Computed values

* Li4CuTeO6 (space group C2, monoclinic): r2SCAN+U electric field gradient (EFG) V_zz at copper nuclei -19.6 ×10²¹ V/m², EFG asymmetry parameter η at the Cu site 0.08, Cu quadrupolar coupling constant C_Q (absolute value) 104 MHz, highest nuclear quadrupole resonance frequency of copper 52.1 MHz, electric field gradient (EFG) V_zz at tellurium nuclei 2.27 ×10²¹ V/m², EFG asymmetry parameter η at the Te site 0.12
* Ca2RhZrO6 (space group P21/c, monoclinic): r²SCAN electric field gradient (EFG) V_zz at calcium nuclei -2.08 ×10²¹ V/m², EFG asymmetry parameter η at the Ca site 0.23, Ca quadrupolar coupling constant C_Q (absolute value) 2.05 MHz, highest nuclear quadrupole resonance frequency of calcium 0.437 MHz, electric field gradient (EFG) V_zz at rhodium nuclei -15.5 ×10²¹ V/m², EFG asymmetry parameter η at the Rh site 0.17
* Ag3ZnCl6 (space group Cmc21, orthorhombic): r²SCAN electric field gradient (EFG) V_zz at zinc nuclei -3.23 ×10²¹ V/m², EFG asymmetry parameter η at the Zn site 0.59, Zn quadrupolar coupling constant C_Q (absolute value) 9.52 MHz, highest nuclear quadrupole resonance frequency of zinc 2.70 MHz
* Dy6FeSb2 (space group P-62m): r2SCAN+rVV10 electric field gradient (EFG) V_zz at iron nuclei -1.09 ×10²¹ V/m², EFG asymmetry parameter η at the Fe site 0.00, electric field gradient (EFG) V_zz at antimony nuclei -2.18 ×10²¹ V/m², EFG asymmetry parameter η at the Sb site 0.00, Sb quadrupolar coupling constant C_Q (absolute value) 28.6 MHz, highest nuclear quadrupole resonance frequency of antimony 8.57 MHz
* In(TeO3)F (space group P21/c, monoclinic): r2SCAN+rVV10 electric field gradient (EFG) V_zz at fluorine nuclei -5.42 ×10²¹ V/m², EFG asymmetry parameter η at the F site 0.69
* EuIBr (space group Pnma, orthorhombic): r2SCAN+rVV10 electric field gradient (EFG) V_zz at europium nuclei 4.17 ×10²¹ V/m², EFG asymmetry parameter η at the Eu site 0.91, Eu quadrupolar coupling constant C_Q (absolute value) 91.1 MHz, highest nuclear quadrupole resonance frequency of europium 24.4 MHz, electric field gradient (EFG) V_zz at iodine nuclei -8.83 ×10²¹ V/m², EFG asymmetry parameter η at the I site 0.03
* Cr3RuIr4 (space group Pmma, orthorhombic): r²SCAN electric field gradient (EFG) V_zz at ruthenium nuclei -3.47 ×10²¹ V/m², EFG asymmetry parameter η at the Ru site 0.17, Ru quadrupolar coupling constant C_Q (absolute value) 38.6 MHz, highest nuclear quadrupole resonance frequency of ruthenium 11.5 MHz
* Ca2Zn15In2 (space group R-3m, rhombohedral): r²SCAN electric field gradient (EFG) V_zz at calcium nuclei 0.21 ×10²¹ V/m², EFG asymmetry parameter η at the Ca site 0.00, Ca quadrupolar coupling constant C_Q (absolute value) 0.211 MHz, highest nuclear quadrupole resonance frequency of calcium 0.045 MHz, electric field gradient (EFG) V_zz at indium nuclei -7.56 ×10²¹ V/m², EFG asymmetry parameter η at the In site 0.00
* K8HI4Br3 (space group R-3m, rhombohedral): r2SCAN+rVV10 electric field gradient (EFG) V_zz at hydrogen nuclei -0.008 ×10²¹ V/m², EFG asymmetry parameter η at the H site 0.00, H quadrupolar coupling constant C_Q (absolute value) 0.0005 MHz, highest nuclear quadrupole resonance frequency of hydrogen 0.0004 MHz, electric field gradient (EFG) V_zz at bromine nuclei -2.47 ×10²¹ V/m², EFG asymmetry parameter η at the Br site 0.61
* TlCuZrS3 (space group Cmcm, orthorhombic): r²SCAN electric field gradient (EFG) V_zz at zirconium nuclei 2.62 ×10²¹ V/m², EFG asymmetry parameter η at the Zr site 0.17, Zr quadrupolar coupling constant C_Q (absolute value) 11.2 MHz, highest nuclear quadrupole resonance frequency of zirconium 3.33 MHz
* Cu4Au4Sn (space group I4/m, tetragonal): r²SCAN electric field gradient (EFG) V_zz at copper nuclei 2.41 ×10²¹ V/m², EFG asymmetry parameter η at the Cu site 0.04, Cu quadrupolar coupling constant C_Q (absolute value) 12.8 MHz, highest nuclear quadrupole resonance frequency of copper 6.42 MHz, electric field gradient (EFG) V_zz at tin nuclei -1.58 ×10²¹ V/m², EFG asymmetry parameter η at the Sn site 0.00
* TaMo2Fe9 (space group R-3m, rhombohedral): r²SCAN electric field gradient (EFG) V_zz at tantalum nuclei 22.0 ×10²¹ V/m², EFG asymmetry parameter η at the Ta site 0.00, Ta quadrupolar coupling constant C_Q (absolute value) 1686 MHz, highest nuclear quadrupole resonance frequency of tantalum 361 MHz, electric field gradient (EFG) V_zz at molybdenum nuclei 3.71 ×10²¹ V/m², EFG asymmetry parameter η at the Mo site 0.00
* CaInF5 (space group C2/c, monoclinic): r²SCAN electric field gradient (EFG) V_zz at calcium nuclei -3.07 ×10²¹ V/m², EFG asymmetry parameter η at the Ca site 0.07, Ca quadrupolar coupling constant C_Q (absolute value) 3.03 MHz, highest nuclear quadrupole resonance frequency of calcium 0.648 MHz, electric field gradient (EFG) V_zz at indium nuclei 10.6 ×10²¹ V/m², EFG asymmetry parameter η at the In site 0.59
* La4SiSbN (space group Cmcm): r2SCAN+rVV10 electric field gradient (EFG) V_zz at nitrogen nuclei 2.96 ×10²¹ V/m², EFG asymmetry parameter η at the N site 0.11, N quadrupolar coupling constant C_Q (absolute value) 1.46 MHz, highest nuclear quadrupole resonance frequency of nitrogen 1.14 MHz
* Cu8Ge (space group I4/mmm, tetragonal): r²SCAN electric field gradient (EFG) V_zz at germanium nuclei -0.64 ×10²¹ V/m², EFG asymmetry parameter η at the Ge site 0.00, Ge quadrupolar coupling constant C_Q (absolute value) 3.02 MHz, highest nuclear quadrupole resonance frequency of germanium 0.503 MHz
* BaAgScSeS2 (space group Cmcm, orthorhombic): r²SCAN electric field gradient (EFG) V_zz at scandium nuclei 1.68 ×10²¹ V/m², EFG asymmetry parameter η at the Sc site 0.24, Sc quadrupolar coupling constant C_Q (absolute value) 8.96 MHz, highest nuclear quadrupole resonance frequency of scandium 1.91 MHz, electric field gradient (EFG) V_zz at selenium nuclei 4.66 ×10²¹ V/m², EFG asymmetry parameter η at the Se site 0.45
* orthorhombic Li3FeF6: r2SCAN+U electric field gradient (EFG) V_zz at iron nuclei 2.01 ×10²¹ V/m², EFG asymmetry parameter η at the Fe site 0.45
* Cs4AuICl2 (space group I4/mmm, tetragonal): r2SCAN+rVV10 electric field gradient (EFG) V_zz at iodine nuclei 1.89 ×10²¹ V/m², EFG asymmetry parameter η at the I site 0.00, I quadrupolar coupling constant C_Q (absolute value) 31.5 MHz, highest nuclear quadrupole resonance frequency of iodine 9.44 MHz, electric field gradient (EFG) V_zz at chlorine nuclei -0.026 ×10²¹ V/m², EFG asymmetry parameter η at the Cl site 0.00
* IrCuIn4 (space group P4/mmm, tetragonal): r²SCAN electric field gradient (EFG) V_zz at indium nuclei 6.67 ×10²¹ V/m², EFG asymmetry parameter η at the In site 0.87, In quadrupolar coupling constant C_Q (absolute value) 125 MHz, highest nuclear quadrupole resonance frequency of indium 19.4 MHz
* NaAuP (space group C2/m, monoclinic): r²SCAN electric field gradient (EFG) V_zz at sodium nuclei 1.16 ×10²¹ V/m², EFG asymmetry parameter η at the Na site 0.65, Na quadrupolar coupling constant C_Q (absolute value) 2.92 MHz, highest nuclear quadrupole resonance frequency of sodium 1.56 MHz, electric field gradient (EFG) V_zz at phosphorus nuclei 6.88 ×10²¹ V/m², EFG asymmetry parameter η at the P site 0.21
* C15H9NO4S (space group P-1, triclinic): r2SCAN+rVV10 electric field gradient (EFG) V_zz at nitrogen nuclei -6.17 ×10²¹ V/m², EFG asymmetry parameter η at the N site 0.50, N quadrupolar coupling constant C_Q (absolute value) 3.05 MHz, highest nuclear quadrupole resonance frequency of nitrogen 2.67 MHz, electric field gradient (EFG) V_zz at sulfur nuclei -17.3 ×10²¹ V/m², EFG asymmetry parameter η at the S site 0.97
* SrIrPdGaSn (space group P4/nmm, tetragonal): r²SCAN electric field gradient (EFG) V_zz at tin nuclei -1.39 ×10²¹ V/m², EFG asymmetry parameter η at the Sn site 0.00
* CdI2-type MgI2 (space group P-3m1): r2SCAN+rVV10 electric field gradient (EFG) V_zz at magnesium nuclei 0.00 ×10²¹ V/m², electric field gradient (EFG) V_zz at iodine nuclei -4.35 ×10²¹ V/m², EFG asymmetry parameter η at the I site 0.00, I quadrupolar coupling constant C_Q (absolute value) 72.3 MHz, highest nuclear quadrupole resonance frequency of iodine 21.7 MHz
* Pd14InGa (space group P4/mmm, tetragonal): r²SCAN electric field gradient (EFG) V_zz at indium nuclei -1.32 ×10²¹ V/m², EFG asymmetry parameter η at the In site 0.00, In quadrupolar coupling constant C_Q (absolute value) 24.7 MHz, highest nuclear quadrupole resonance frequency of indium 4.12 MHz, electric field gradient (EFG) V_zz at gallium nuclei -1.61 ×10²¹ V/m², EFG asymmetry parameter η at the Ga site 0.00